Calculated properties

Task: estimate the GGA-PBE result for the (001) surface of rock-salt ScSb (space group Fm-3m) (8.8 Å film).
Answer: surface energy 0.54 J/m2

Task: estimate the r²SCAN result for WVO4 (space group Cmmm, #65) (remark: not the ground state).
Answer: net magnetic moment 0.35 μB/atom